VMo2N3 (vanadium molybdenum nitride) (R32, rhombohedral) was studied in r²SCAN, where its c-axis resistivity–mean free path product equals 5.986 10⁻¹⁶ Ω m².

Within r²SCAN, KIrS2 (potassium iridium sulfide) (R3m, rhombohedral) ([0001] axis strained uniaxially by -1.5%) (remark: without LO-TO splitting) is found to have a maximum zone-center phonon frequency (no LO-TO splitting) of 349 cm^-1.